4H-CSi in P6$_{3}$mc, substitutional vanadium impurity at the Si site paired with a substitutional Cl impurity at the C site, 4H polytype, charge +3, spin 1/2, on the quasi-cubic site of C and the quasi-cubic site of Si, about Cs symmetry, nucleus: Cl with 3 Si at 2.30 to 2.31 Å and 1 V at 2.47 Å, part of the defect, 2.47 Å from the atom with the most spin by HSE06 hybrid DFT (remark: the isotropic part lacks core polarization; in a test radical the isotropic part was over 25% off the all-electron value) → ³⁵Cl HFC tensor principal component (smallest in magnitude) -3.45 MHz, ³⁵Cl principal hyperfine coupling constant of intermediate magnitude -4.44 MHz, chlorine-35 hyperfine interaction principal value of greatest magnitude -5.80 MHz